{"compound": "polar orthorhombic (Pca21) Hf0.5Zr0.5O2 with S on 1.56% of the anion sites", "system": "stress-free, one quasi-random Hf16Zr16O63S cell, single domain, axis 1 the long one and 3 along the polarization as counted from fluorite", "method": "GGA-PBEsol", "remark": "not checked against measurements", "elastic stiffness constant C11 [GPa]": 372, "elastic stiffness constant C22 [GPa]": 373, "elastic stiffness constant C33 [GPa]": 359, "elastic stiffness constant C23 [GPa]": 126, "elastic stiffness constant C13 [GPa]": 112, "elastic stiffness constant C12 [GPa]": 151}